Calculated properties

| crystal | symmetry | case | method | remark | formation energy with Fermi level in mid gap [eV] |
|---|---|---|---|---|---|
| Bi2BaB4O10 | P21/c | substitutional praseodymium on the bismuth site (Pr_Bi), site 4e at 0.48 0.18 0.62, in the growth that favours it most | r²SCAN with HSE06 band edges | further charges may be stable | 0.47 |